{"formula": "Ba5Bi2P (barium bismuth phosphide)", "sg": "C2/c", "case": "(100) surface, Ba termination above Bi", "xc": "r²SCAN+rVV10", "WF [eV]": 3.4}
{"formula": "intermetallic ScPdGa2 (010) surface", "sg": "Cmcm", "case": "Pd termination above 2 Ga", "xc": "DFT (r2SCAN)", "WF [eV]": 4.5}
{"formula": "Pd3Se2 (palladium selenide)", "sg": "R32", "case": "(01-12) surface, half a layer of Pd termination above Pd and 2 Se", "xc": "DFT (r2SCAN)", "WF [eV]": 5.0}
{"formula": "Ti5CN4 (001) surface", "sg": "Immm", "case": "half a layer of TiN termination above TiN, TiN and TiC", "xc": "DFT (r2SCAN)", "WF [eV]": 2.8}
{"formula": "intermetallic Sr4AgZn3 (001) surface", "sg": "Pmm2", "case": "Sr termination above Zn and Ag", "xc": "DFT (r2SCAN)", "WF [eV]": 2.5}
{"formula": "intermetallic BaPtGa (110) surface", "sg": "P213", "case": "Ba termination above BaPtGa", "xc": "DFT (r2SCAN)", "WF [eV]": 2.2}
{"formula": "intermetallic La2Y3Pd2 (20-1) surface", "sg": "C2/m", "case": "La termination above Y", "xc": "DFT (r2SCAN)", "WF [eV]": 2.6}
{"formula": "intermetallic Zr3Cr2Ga6 (011) surface", "sg": "Pmmn", "case": "Ga termination above ZrGa", "xc": "DFT (r2SCAN)", "WF [eV]": 4.5}
{"formula": "ScRh2Ge (scandium rhodium germanide)", "sg": "I4/mmm", "case": "(001) surface, ScGe termination above 2 Rh", "xc": "DFT (r2SCAN)", "WF [eV]": 3.2}
{"formula": "Bi2In2Se5", "sg": "P-3m1", "case": "(0001) surface, ending in Se over Bi", "xc": "r²SCAN+rVV10", "WF [eV]": 4.8}
{"formula": "HoH2", "sg": "Fm-3m", "case": "(100) surface, ending in 2 H over Ho", "xc": "DFT (r2SCAN)", "WF [eV]": 5.2}
{"formula": "Sc5HfN4", "sg": "C2/m", "case": "(20-1) surface, ending in half a plane of Sc over 2 N", "xc": "DFT (r2SCAN)", "WF [eV]": 3.5}